Simulation summary

DD-PBE0 on HSE06 geometries gives interstitial Ti in 4H-SiC in P63mc (4H polytype, charge +2, spin 1, about C3v symmetry, nucleus: Ti with 6 C at 2.09 to 2.34 Å and 6 Si at 2.22 to 2.53 Å, part of the defect and with the most spin) a net spin on the atom (in its Voronoi cell) of 1.096 electrons.
DD-PBE0 on HSE06 geometries predicts that a silicon vacancy complexed with carbon on the silicon site (VSi–CSi) in zincblende Si0.5Ge0.5 (an ordered alloy, charge +1, spin 1/2, about Cs symmetry, nucleus: Ge with 1 C at 2.07 Å and 2 Si at 2.47 Å, with the most spin) (remark: sensitive to the k-mesh) has a net spin on the atom (in its Voronoi cell) of 0.319 electrons.